| Formula | System | Functional | Remark | Bader charge of the molecule [e] | Share of the free molecule's spin that stays on it | Bond length in the molecule [Å] | Largest displacement of an atom of the glass [Å] | Strain energy of the glass [eV] |
|---|---|---|---|---|---|---|---|---|
| amorphous SiCN:H with a hydrogen content of 39 at.% (simulation cell Si36N22C28H54) | one triplet O2 molecule, at one cell's bottleneck, centred 2.02 Å from the nearest atom of the undisturbed glass, closest contact O to H 2.09 Å, at the transition state | r2SCAN+rVV10 | the glass is a bond-switching model; the search can miss sites where the gas takes an electron or reacts | -0.07 | 0.97 | 1.227 | 0.59 | 0.13 |
| amorphous SiO2 with one OH group per six Si atoms (Si36O75H6 model) | one triplet O2 molecule, at one cell's lowest site, centred 3 Å from the nearest atom of the undisturbed glass, closest contact O to O 2.97 Å, at rest | r2SCAN+rVV10 | the glass is a bond-switching model; the search can miss sites where the gas takes an electron or reacts | -0.02 | 0.99 | 1.225 | 1.02 | 0.01 |